Computed values

Formula & Symmetry & Method & Result & experimental value \\
\hline
NaGa3(N3)N3 & Pmn21 & HSE06, on the structure from r2SCAN, of the electrons alone, at long wavelengths & HSE06 birefringence 0.075; refractive index n (HSE06) 2.021 & - \\
ilmenite-type LiTaO3 & R-3, no. 148 & HSE06, on the structure from r2SCAN, of the electrons alone, at long wavelengths & HSE06 birefringence 0.293 & LiTaO3 (R3c): size of the birefringence = 0.006 (single crystal, at 589 nm) \\
SrHf(BO3)2 & R-3, no. 148 & HSE06, on the structure from r2SCAN, of the electrons alone, at long wavelengths & HSE06 birefringence 0.124; refractive index n (HSE06) 1.736 & - \\
ZrSnO3 & R3m, no. 160 & HSE06, on the structure from r2SCAN, of the electrons alone, at long wavelengths & HSE06 birefringence 0.089; refractive index n (HSE06) 2.243 & - \\
V2O3(SeO3)2 & P21/c, no. 14 & HSE06, on the structure from r2SCAN, of the electrons alone, at long wavelengths & HSE06 birefringence 0.422; refractive index n (HSE06) 2.035 & - \\
GdAu3O6 & P63/mmc, no. 194 & HSE06, on the structure from r2SCAN, of the electrons alone, at long wavelengths & HSE06 birefringence 0.426; refractive index n (HSE06) 2.198 & - \\
MoPo2 & P63/mmc & HSE06, on the structure from r2SCAN+D4, of the electrons alone, at long wavelengths & HSE06 birefringence 1.391; refractive index n (HSE06) 4.109 & - \\
LiSiC2 & I-4m2, no. 119 & HSE06, on the structure from r2SCAN, of the electrons alone, at long wavelengths & HSE06 birefringence 0.039; refractive index n (HSE06) 1.966 & - \\